Calculated properties

tetragonal ordered Mg0.5Zn0.5Te (#122); DFT (PBEsol) (remark: without LO-TO splitting); highest Γ-point phonon frequency 255 cm^-1
TaSn3S4Se4 (P3m1); rVV10; lowest zone-centre optic mode frequency (negative when imaginary) -95.22 cm^-1
trigonal Ga2AlPSb2 (#156); PET-OMat-S (machine-learned potential); formation energy per atom -0.17 eV atom⁻¹
tetragonal CsNaHgS2 (#119); HSE06 hybrid DFT (remark: without LO-TO splitting); highest Γ-point phonon frequency 276 cm^-1
monoclinic dicopper selenide (#12), in the unit cell of Cu2Te; r2SCAN+D3(BJ); lowest zone-centre optic mode frequency (negative when imaginary) 57.00 cm^-1
orthorhombic ordered AlP0.8As0.2 (#44); DFT-LDA; average volume per atom 20.5 Å³/atom
orthorhombic CaHN (#40); HSE06 hybrid DFT; average volume per atom 11.0 Å³/atom
monoclinic GaAl3As3Sb (#8), -1.5% (100) biaxial strain; GFN1-xTB (tight binding) (remark: without LO-TO splitting); highest Γ-point phonon frequency 369 cm^-1
cubic Mo6PtGa (#200); DFT (PBEsol); average volume per atom 15.0 Å³/atom
zircon-type lutetium vanadate (#141), under an applied pressure of 6 GPa; r2SCAN meta-GGA; lowest zone-centre optic mode frequency (negative when imaginary) 52.39 cm^-1; mean high-frequency relative permittivity 4.219; polarization-averaged long-wavelength refractive index 2.054; Δn (n_e − n_o) 0.172
tetragonal Pd5In2Cu (#139); r2SCAN meta-GGA; density 10.95 g/cm^3; average nearest-neighbor distance 2.780 Å; length of lattice vector a 5.736 Å; lattice constant c 7.608 Å; average nearest-neighbor distance at the 12-coordinate In site 2.810 Å
cubic CuHg3Al8 (#221); PET-OMat-S (machine-learned potential); G_H 22.80 GPa; Young's modulus (Voigt–Reuss–Hill average) 61.71 GPa; highest zone-center phonon frequency of the computed cell 285.4 cm^-1; E_mix (ref. HgAl2 and CuAl2, both Fm-3m) -9.982 meV/atom; Poisson's ratio (Hill) 0.353; longitudinal acoustic velocity (polycrystalline average) 4.011 km s⁻¹
cubic Sr4O3 (#215); TM; formation energy per atom -2.20 eV atom⁻¹
cubic ordered CdTe0.75S0.25 (#215); SCAN+rVV10; formation energy per atom -0.50 eV atom⁻¹
tetragonal Sc3CoNi2 (#123); DFT (PBEsol); formation energy per atom -0.45 eV atom⁻¹
orthorhombic MoAu5 (#65); r2SCAN+rVV10 (remark: not the ground state); formation energy per atom 0.23 eV atom⁻¹
Mg2InN (R-3m); HSE06 hybrid DFT; bulk modulus B 65 GPa
rhombohedral MgCd3SeTe3 (#160), +3.6% shear deformation between [11-20] and [0001]; r2SCAN meta-GGA (remark: without LO-TO splitting); highest Γ-point phonon frequency 256 cm^-1
cubic Sr6SnS8 (#225); r2SCAN meta-GGA; ε(0) 10.0
W2RuPt (Cmmm); LDA (VWN); theoretical band gap 0.00 eV
chalcopyrite magnesium germanium diarsenide, under an applied pressure of 3 GPa; DFT (PBEsol) (remark: without LO-TO splitting); highest Γ-point phonon frequency 308 cm^-1
tetragonal strontium hafnium oxide, +3% (001) biaxial strain; rMS-RPBEl; average volume per atom 14.6 Å³/atom
tetragonal Ti4Al (#87), in the unit cell of Zr4Al; DFT (PBEsol); product of resistivity and electron mean free path, averaged over directions 18.91 10⁻¹⁶ Ω m²; in-plane ρλ product 18.04 10⁻¹⁶ Ω m²; out-of-plane (c-axis) ρλ product 20.93 10⁻¹⁶ Ω m²
monoclinic IrPt2Al2 (#12); HSE06 hybrid DFT; electronic DOS in a window of about ±0.4 eV centered on the Fermi energy 0.192 states/eV per atom